Compound & Space group & Method & Remark & ΔH_mix relative to ZrCl4 (P2/c) and TiCl4 (P2/c) [meV/atom] \\
\hline
ordered Zr0.5Ti0.5Cl4 & P2, monoclinic & HSE06 & doubtful: it includes the strain energy of another functional's geometry & 1.645 \\